Calculated properties

Formula; Case; Functional; Remark; XPS chemical shift of In 3d5/2 from the substrate component [eV]
bixbyite-phase In2O3(111) after hydroxylation, with 3.4 OH/nm² in bridging positions; "surface In atom (bonded to 5 O, and to Cl of the adsorbate; 1.7 Å below the adsorbate-free surface's top heavy atom; one of 2 alike) beside reacted SiMe3Cl (split into C3H9Si (on O) and Cl (on In)), surface coverage 0.56 nm⁻²"; PBEsol ΔSCF on r²SCAN+rVV10 geometries; "its lab check passed, but had no case like this; other products may be lower"; 0.39